compound & space group & method & net spin moment [Bohr magnetons per atom] \\
\hline
FeCl3 & C2/m & r²SCAN+U & 0.00 \\
LaBiSb4 & C2/m & r2SCAN & 0.00 \\
WAlO$_4$ & #12 & r²SCAN+rVV10 & 0.00 \\
Ga$_2$Rh$_4$VTi & #123 & PBE & 0.24 \\
lithium carbonate & #20 & PBE0 & 0.00 \\
CrMnLiO$_4$ & #74 & r2SCAN & 0.00 \\
MoCuSrKO$_6$ & #216 & r2SCAN & 0.00 \\
PdIr$_4$Ta$_3$ & #123 & r2SCAN & 0.00 \\